1. the aqueous cleavage of the Si-N bond of Si(NH2)F2-N(SiH3)2 (a cluster model of silicon nitride) by HO2⁻ (keeping its O-O bond), 3 further explicit waters, etchant at 1 mol/L, associative path: ωB97M-V/SMD//B3LYP-D4 (remark: this method missed its lab check) Gibbs energy of the fifth transition state relative to the separated reactants (H transfer, 25 °C) -14.9 kJ/mol, Gibbs energy of the fifth intermediate relative to the separated reactants (adduct, 25 °C) -18.2 kJ/mol, Gibbs energy of the sixth transition state relative to the separated reactants (Si-N breaks, 25 °C) -8.9 kJ/mol, Gibbs energy of the product complex relative to the separated reactants (25 °C) -75.3 kJ/mol
2. ZnInGaO4 in R3m, Mn on Zn's site, ordered model, charge +3, 2 unpaired electrons, no free-carrier scattering, 1e20 defects/cm³, averaged over directions: r2SCAN + T-matrix and Boltzmann transport (remark: this method missed its lab check on dopants that give free carriers; the defect's scattering is probably a little low; leaves out scattering by the defect's spin or reorientation; the real, disordered material conducts heat much less well; probably a little high, from the phonon mesh) reduction of the lattice thermal conductivity at 300 K 33 %, added thermal resistivity at 300 K 21 m K/kW
3. InP in F-43m, O on P's site at the P core of the 30° Shockley partial, Burgers vector 1/6⟨112⟩, line along ⟨110⟩, glide plane (111), core structure: glide set, with its core atoms paired along the line, one defect per 16.7 Å of line: r2SCAN (remark: not checked against measurements) transition level above the bulk valence band (+1/0, in the bulk) 0.87 eV
4. gaseous CH3CF2CH3, name: 2,2-difluoropropane: binary-encounter-Bethe (BEB) theory on G0W0 levels//ωB97X-D3(BJ) (remark: not checked against measurements) total electron-impact ionization cross section at 200 eV 8.35 Å², total electron-impact ionization cross section at 500 eV 5.21 Å², total electron-impact ionization cross section at 1000 eV 3.24 Å²